Computed values

Crystal, System, Functional, Remark, Result
bare TiN(100) slab, "reaction InMe3 → InMe2* + Me* (InMe3 = trimethylindium) at a full inhibitor layer of butanethiol (bound by BuSH → C4H9S* + ½ H2; 5.6 per nm²), less one molecule per cell,, 1.78 nm² surface unit cell", r2SCAN+rVV10, "not checked against measurements; other bonds change too; the inhibitors move aside, over an unknown barrier; the reference layer relaxed to a lower form", reaction energy from the separated reactants to the adsorbed products -0.06 eV
aminated m-HfO2(001) (3.8 μ-NH2 and 3.8 μ-OH per nm²), "reaction MoO2Cl2 → MoO2Cl* + Cl*, 1.06 nm² surface unit cell", optB88-vdW//r2SCAN+rVV10, not checked against measurements; the slab has a lower form, reaction energy from the separated reactants to the adsorbed products -1.18 eV
W(110) (clean surface), "reaction C11H26NSi* + H2O → C11H27NOSi + H* at a full inhibitor layer of (dimethylamino)dimethyl(octyl)silane (bound by SiMe2(nOct)(NMe2) → SiC11H26N* + CH3*; 1.3 per nm²), 1.48 nm² surface unit cell", RPBE//r2SCAN+rVV10, r2SCAN+rVV10 missed its lab check on layers' densities and losses; crowded by its periodic images; the reference surface relaxed to a lower form, apparent activation energy relative to the separated reactants 1.86 eV
Cu(111) (clean surface), "reaction Ru(EtCp)2 → C14H17Ru* + H* (by C-H scission; Ru(EtCp)2 = bis(ethylcyclopentadienyl)ruthenium) at a full inhibitor layer of 1,2,4-triazole (bound by triazole → C2H2N3* + ½ H2; 5.4 per nm²), 1.48 nm² surface unit cell, gas-phase pressure of 10 Pa", transition-state theory on optB88-vdW//r2SCAN+rVV10, "not checked against measurements; a lower path may exist; assumes that the H is carried off; the inhibitors move aside, over an unknown barrier; with estimated vibrations", "log10(r_net / s⁻¹) per site at 150 °C, competing reactions neglected -13.7; log10(r_net / s⁻¹) per site at 250 °C, competing reactions neglected -11.2; log10(r_net / s⁻¹) per site at 350 °C, competing reactions neglected -9.5"
(110) face of molybdenum with a half monolayer of atomic oxygen adsorbed in threefold hollow positions (2×1 periodicity), "reaction [C4H9S]* + MoCl5 → Cl* + [C4H9S]MoCl4* at a full inhibitor layer of butanethiol (bound by BuSH → C4H9S* + ½ H2; 5.0 per nm²), less one molecule per cell,, 1.82 nm² surface unit cell, gas-phase pressure of 10 Pa", transition-state theory on rev-vdW-DF2//r2SCAN+rVV10, "not checked against measurements; each molecule is taken to wait as the bound ion; from a constrained structure, not a true saddle; the adsorbed precursor is ionized, so this holds only at about one per cell; the reference layer relaxed to a lower form; the top may be a constrained point on the way into the layer; with estimated vibrations", "log10 of the first-order rate constant for reaction of the adsorbed species, in s⁻¹, at 400 °C 9.2"
a-SiO2 with a surface OH coverage of 4.1 per nm², "tetrakis(dimethylamido)hafnium adsorbed on a full inhibitor layer of (dimethylamino)dimethyl(octyl)silane (bound by SiMe2(nOct)(NMe2) + H* → SiC10H23* + C2H7N; 2.8 per nm²), 1.45 nm² surface unit cell, gas-phase pressure of 10 Pa", transition-state theory on HSE06-D3(BJ)//r2SCAN+rVV10, not checked against measurements; one patch of a glass that a learned potential made; the slab has a lower form; with estimated vibrations, "common logarithm of the fraction of sites occupied by the intact molecule at equilibrium at 250 °C, disregarding reactions -6.5"
bare Ru(0001), "reaction [C4H11O3Si]H* + Hf(NMe2)4 → [C4H11O3Si]Hf(NMe2)3* + HNMe2 (Hf(NMe2)4 = tetrakis(dimethylamido)hafnium) at a full inhibitor layer of butyltrihydroxysilane (bound by Si(nBu)(OH)3 → SiC4H11O3* + ½ H2; 5.1 per nm²), 1.57 nm² cell", rev-vdW-DF2//r2SCAN+rVV10, "not checked against measurements; a product has no bond to the surface, and might desorb", reaction energy from the separated reactants to the adsorbed products 0.67 eV
a-Si3N4 surface bearing 4.3 NH2 groups and 4.3 NH groups per nm², "reaction N-H* + Hf(NMe2)4 → N-Hf(NMe2)3* + HNMe2 (Hf(NMe2)4 = tetrakis(dimethylamido)hafnium) at a full inhibitor layer of 1,2-ethanedithiol (bound by ethanedithiol + NH2* → C2H5S2* + NH3; 3.4 per nm²), less one molecule per cell,, 1.16 nm² surface unit cell", ωB97M-V//r2SCAN+rVV10, not checked against measurements; its edge-sharing tetrahedra may be unusually reactive; one patch of a glass that a learned potential made; the reference layer relaxed to a lower form; the slab has a lower form, "apparent activation energy relative to the separated reactants 0.87 eV; activation barrier from the adsorbed state 1.97 eV; TS energy on the inhibited surface relative to that on the uninhibited surface, each at its best site 1.86 eV; reaction energy from the separated reactants to the adsorbed products -0.60 eV; reaction energy to the fully separated products, referenced to the separated reactants 0.00 eV"